According to transition-state theory on rev-vdW-DF2//r2SCAN+rVV10, WCl5 adsorbed on a full inhibitor layer of (dimethylamino)trimethylsilane (bound by SiMe3(NMe2) + H* → SiC3H9* + C2H7N; 2.8 per nm²), less one molecule per cell, on amorphous SiO2 surface with an OH density of 4.1 nm⁻² (1.45 nm² cell) (remark: not checked against measurements; one patch of a glass that a learned potential made; the slab has a lower form; with estimated vibrations) has an Arrhenius activation energy of molecular desorption at 400 °C of 0.58 eV, a log10 of the rate constant for non-dissociative desorption in s⁻¹ at 250 °C of 11.7 and a log10 of the rate constant for non-dissociative desorption in s⁻¹ at 400 °C of 12.9.